Simulation summary

- Nb2O5 with an amorphous structure, reaction Nb-O + CH3OH → Nb-OCH3 + H-O of one molecule with one Nb-O bond, at one 1.8 Å bond picked for a low product, with the attacked Nb bonded to 5 O, and the leaving O to 2 Nb at an angle of 142° to the bond, at the transition state: r²SCAN+rVV10 (remark: a learned potential made the glass; other bonds change too; the attacked bond doesn't fully break) Bader charge of the attacked Nb 2.85 e, Bader charge of the leaving O -1.21 e, Bader charge of the molecule's O -1.21 e, Bader charge of the transferred H 0.63 e